At the r²SCAN+DMFT at 600 K with no U on the anions level, NiTaO4 (I4_1md) (remark: as a metal, which may be false) shows a ∫σ_DMFT(ω)dω/∫σ_band(ω)dω for ħω below 0.5 eV of 32 %, a daylight transmittance at a film thickness of 10 nm from dynamical mean-field theory of 63.2 %, a solar absorptance α_s of the smooth metallic surface (DMFT) of 75 %, a DMFT-calculated linear absorption coefficient for 633 nm light of 15.1 per μm, a R(633 nm) from DMFT of 22 % and an energy gap of the paramagnetic phase in the DMFT optical-response calculation of 0.0 eV.
At the r²SCAN+U level, SrNi4O8 (C2/m) shows a crystallographic density D_x of 4.64 g/cc and an energy relative to the most stable decomposition products of 52 meV atom⁻¹.